First-principles data

Crystal  Symmetry  Theory  Result
Ga4AlAs5  R3m  DFT (PBEsol)  electron band mass 0.04 m_0
SnGe4Si7  P3m1  PET-OMat-S (machine-learned potential)  cell volume per atom 22.5 Å^3/atom
ordered In$_{0.25}$Ga$_{0.25}$Al$_{0.5}$As$_{0.5}$Sb$_{0.5}$  P2  SCAN+rVV10  harmonic average of the effective mass of holes over crystal directions 0.126 m_0
In3AlAsSb3  P3m1  HSE06 hybrid DFT  C$_{44}$ 21.79 GPa; ν$_{VRH}$ 0.275; Vickers hardness (empirical model) 3.958 GPa; longitudinal sound velocity v$_l$ (polycrystalline) 4.000 km s⁻¹; polycrystalline transverse sound velocity 2.229 km s⁻¹; elastic Debye temperature θ$_D$ 232.9 K